{"formula": "Zr(NMe2)4 adsorbed on 4H-SiC(0001), with one H on each top Si atom", "case": "molecular adsorption, coverage 1.02 nm⁻²", "xc": "rev-vdW-DF2//r2SCAN+rVV10", "remark": "not checked against measurements", "adsorption energy, defined as E(adsorbate/surface) − E(surface) − E(free adsorbate) [eV]": -0.60}
{"formula": "Al(CH3)F2 adsorbed on Al-terminated NiAl(100)", "xc": "r2SCAN+rVV10//rev-vdW-DF2", "remark": "the same calculation in rev-vdW-DF2 missed its lab check", "energy of adsorption (negative = exothermic) [eV]": -2.89, "formation energy w.r.t. Al(s) + CH4(g) + HF(g) + H2(g) [eV]": -4.92}
{"formula": "IrCl(CO)3 adsorbed on Si-terminated IrSi(011) (axes b < a < c) precovered with 7.6 CH3 per nm²", "case": "1.57 nm² cell", "xc": "rev-vdW-DF2", "remark": "this method missed its lab check on clean surfaces; an adsorbed state may be short-lived", "energy of adsorption (negative = exothermic) [eV]": -0.48}
{"formula": "adsorbed SiCl(CH3)3 on the bare (110) facet of IrO2", "case": "molecular adsorption, coverage 0.83 nm⁻²", "xc": "vdW-DF2", "remark": "the same calculation in r2SCAN+rVV10 missed its lab check; the thin slab distorts; at best metastable, as a reacted form is lower in r2SCAN+rVV10", "adsorption energy, defined as E(adsorbate/surface) − E(surface) − E(free adsorbate) [eV]": -1.39}
{"formula": "Si2H6 adsorbed on Si-terminated tetragonal MoSi2(112) precovered with 8.1 Cl per nm²", "case": "1.24 nm² cell", "xc": "optB88-vdW//rev-vdW-DF2", "remark": "the same calculation in rev-vdW-DF2 missed its lab check on clean surfaces; the surface itself rearranges; the layer has a lower arrangement that the search missed; may include a further rebuilding of the surface", "energy of adsorption (negative = exothermic) [eV]": -0.50, "adsorption energy relative to that on the clean surface (positive = destabilized) [eV]": -0.04}
{"formula": "Sn(NMe2)4 adsorbed on Si(100)-(2×1), with one F on each dimer atom", "case": "molecular adsorption, coverage 0.85 nm⁻²", "xc": "RPBE-D3//r2SCAN+rVV10", "remark": "not checked against measurements; at best metastable, as a reacted form is lower in r2SCAN+rVV10", "adsorption energy, defined as E(adsorbate/surface) − E(surface) − E(free adsorbate) [eV]": -0.72}
{"formula": "RuCp2 adsorbed on fluorinated α-Al2O3(0001), with 5.1 terminal F and 5.1 bridging F per nm²", "case": "molecular adsorption, coverage 0.73 nm⁻²", "xc": "RPBE-D3//r2SCAN+rVV10", "remark": "not checked against measurements; a bond of the surface opens", "adsorption energy, defined as E(adsorbate/surface) − E(surface) − E(free adsorbate) [eV]": -0.97}
{"formula": "Pt(MeCp)Me3 adsorbed on a free monolayer of WS2", "case": "molecular adsorption, coverage 0.72 nm⁻²", "xc": "rev-vdW-DF2//r2SCAN+rVV10", "remark": "not checked against measurements", "adsorption energy, defined as E(adsorbate/surface) − E(surface) − E(free adsorbate) [eV]": -0.54}